Simulation summary

Within hybrid DFT (HSE06), Ni3Sb(PO4)4 (Pm, #6) is found to have a theoretical band gap of 0.27 eV.
FrMnSe2 (C2/c, #15) was studied in hybrid DFT (HSE06), where its theoretical band gap equals 1.13 eV.